Calculated properties

Calculations on the gas-phase reaction GaI3 → GaI2 + I with PBE0-D3(BJ) yield a r(Ga-I), leaving ligand, reactant geometry of 2.463 angstrom, a total Wiberg-Mayer bond order to the dissociating ligand of 1.11, a relaxed force constant of the dissociating bond of 172 N/m, a sum of Bader atomic charges over the leaving ligand in the reactant of -0.36 e and a ΔE_elec for dissociation into unrelaxed fragments of 298 kJ mol⁻¹.